{"formula": "OH-terminated α-cristobalite SiO2(101) with 4.9 single Si-OH groups per nm²", "case": "band of the O-H stretch of hydrogen-bonded OH bonded to Si (the lower in wavenumber of 2 such; one mode per cell) at the reacting site after the step O-H* + Hf(MeCp)2Me(OMe) → O-Hf(MeCp)2(OMe)* + CH4, slab model with a cell area of 1.6 nm²", "xc": "r²SCAN+rVV10", "remark": "such values missed their lab check in r2SCAN+rVV10; the product may have lower forms", "ν̃_harm [cm^-1]": 3461, "harmonic band position after H → D exchange [cm^-1]": 2526}
{"formula": "hydroxylated (-111) surface of monoclinic HfO2 with 2.3 terminal OH/nm² and 2.3 bridging OH/nm²", "case": "band of the O-H stretch of hydrogen-bonded OH bonded to two Hf (the higher in wavenumber of 2 such; one mode per cell) at the reacting site after the step O-H* + MoO2Cl2 → O-MoO2Cl* + HCl, slab model with a cell area of 1.3 nm²", "xc": "DFT (PBEsol)", "remark": "such values missed their lab check in r2SCAN+rVV10; the product may have lower forms", "ν̃_harm [cm^-1]": 3495}
{"formula": "otherwise H-terminated Si(110)", "case": "band of the Si-P stretch of PH2 bonded to Si (mixed with the motion of the slab's own bonds; one mode per cell) at the reacting site after the step PH3(g) → PH2* + H* (at two bonded surface atoms (bare Si and bare Si)), slab model with a cell area of 1.3 nm²", "xc": "rev-vdW-DF2", "remark": "the product may have lower forms", "ν̃_harm [cm^-1]": 437}
{"formula": "4H-silicon carbide", "sg": "P63mc", "case": "complex of carbon on the silicon site and a substitutional boron impurity at the silicon site, 4H polytype, charge +1, C1 symmetry, local vibrational mode: the 3rd highest of 5 found about its light atoms, mostly of atoms other than the defect's C and B, in a phonon gap", "xc": "PBEsol at r²SCAN's lattice", "remark": "its lab check passed, but had no case like this; the structure may be metastable in r2SCAN; the structure changed as it relaxed; further local modes may be missing", "ν_harm [cm^-1]": 667}